With r2SCAN meta-GGA, we obtain for TlAuS2 in #12 a formation energy from the elements of -0.21 eV per atom.
Calculations on ordered Cs0.8K0.2Br in #119 with r²SCAN+rVV10 yield a formation energy from the elements of -2.00 eV per atom.
Calculations on ordered In1.5Al0.5Te3 in #6 with r2SCAN meta-GGA yield a formation energy from the elements of -0.47 eV per atom.
Calculations on Rb2LiFeCl6 in #225 with r²SCAN+U+rVV10 yield a formation energy from the elements of -1.80 eV per atom.
With r²SCAN+U+rVV10, we obtain for CoPtI6 in #148 a formation energy from the elements of -0.11 eV per atom.
With r²SCAN+rVV10, we obtain for CsZnFeTe3 in #40 a formation energy from the elements of -0.58 eV per atom.
With r2SCAN meta-GGA, we obtain for LaPt5Sn in #166 a formation energy from the elements of -0.78 eV per atom.
Calculations on YRu3Si2 in #74 with r2SCAN meta-GGA yield a formation energy from the elements of -0.71 eV per atom.
Calculations on LiTaNi2Sb2 in #160 with DFT (PBEsol) yield a formation energy from the elements of -0.43 eV per atom.
Calculations on Yb2In in #62 with r2SCAN meta-GGA yield a formation energy from the elements of -0.49 eV per atom.
Calculations on FeOCl-type ZrNI with r2SCAN meta-GGA yield a formation energy from the elements of -1.65 eV per atom.
With DFT (PBE), we obtain for Ru2TaSi in I4/mmm a formation energy from the elements of -0.50 eV per atom.
With r2SCAN meta-GGA, we obtain for Ba3MgO4 in #36 a formation energy from the elements of -2.69 eV per atom.
Calculations on K2PdSb2 in #63 with r2SCAN meta-GGA yield a formation energy from the elements of -0.59 eV per atom.
Calculations on V3Ni3BeSi2 in P-62m with r2SCAN meta-GGA yield a formation energy from the elements of -0.45 eV per atom.
With r2SCAN meta-GGA, we obtain for Ba2Cu2ThSe5 in C2/m a formation energy from the elements of -1.68 eV per atom.